TlSbO3 (P-31c, #163), (0001) surface by r2SCAN → ionization potential 5.68 eV
PtW7F48 (Pm) by r2SCAN+rVV10 → density 5.26 g/cm³, energy above competing phases 1 meV/atom, cohesive energy 4.59 eV/atom
LiSr15(O2)16 (C2, #5) by r2SCAN0 (remark: the magnetic order is undecided) → largest atomic moment 0.31 μB, magnetisation 0.02 T
BaPt4P6 (R-3) by HSE06 → computed least direct gap 1.59 eV, computed band gap with spin-orbit coupling 1.39 eV
Pb2Al6SnSi6O24 (P-3, #147) by HSE06 → computed band gap 5.06 eV
AgHgVO4 (Imma) by r2SCAN → density 6.97 g/cm³, energy above competing phases 40 meV/atom, cohesive energy 4.18 eV/atom
Y6Pt7Ag (R-3, #148), He_i center by MS2 (remark: in a cell of 14 atoms) → binding energy of one added He atom -2.04 eV, volume that one added He atom takes up 7.7 Å³
CsPd4Ge2Si (P4/mmm, #123) by r2SCAN → volume 21.4 Å³ per atom